DFT results

1. Si vacancy with added H near the interface of SiO2 on the polar faces of 4H-SiC, in the 4H-SiC, 3.2 Å away from interface 1 with SiO2, Si face (0001): r2SCAN meta-GGA (remark: one site in one model; not checked against measurements) binding energy (positive if bound) relative to interstitial H 7.0 Å into the 4H-SiC (Fermi level at mid-gap of 4H-SiC) 4.13 eV, binding energy (positive if bound) relative to interstitial H 7.0 Å into the 4H-SiC (Fermi level at the CBM of 4H-SiC) 3.14 eV